Computed values

[RPBE on rescaled rev-vdW-DF2 geometries] one Mo atom filling a single Si vacancy 5.0 Å beneath the Si/Ti-terminated (210) facet of TiSi, in the b < c < a setting (remark: the same calculation in rev-vdW-DF2 missed its lab check on pure metals): substitution energy (Mo taken from solid Mo, Si returned to solid Si) = 2.72 eV